DFT results

Calculations on substitutional Sn on the Si site (Sn(Si)) in beta-Si3N4 (charge 0, atom: N with 2 Si at 1.70 Å and 1 Sn at 1.97 Å, 2.0 Å from the defect) with HSE06 ΔSCF on r2SCAN geometries (remark: such values missed their lab check) yield a N 1s XPS chemical shift vs. the equivalent site in the defect-free crystal of -0.31 eV and a N 1s core-level binding energy shift relative to the average over N sites in the perfect crystal of -0.21 eV.